DFT results

- rubidium calcium trichloride (P4/mbm), (101) face, t_film = 4.4 Å: r²SCAN surface energy 0.22 J m-2
- VAg2KO4 (I-42m), (100) face, t_film = 5.8 Å: r²SCAN surface energy 0.41 J m-2
- AlPdMg4 (I422), (100) face, t_film = 13.4 Å: EAM (force field) surface energy 0.63 J m-2
- Co2ZrAs2 (P4/nmm), (100) face, t_film = 5.9 Å: MACE-MPA-0 (machine-learned potential) surface energy 1.06 J m-2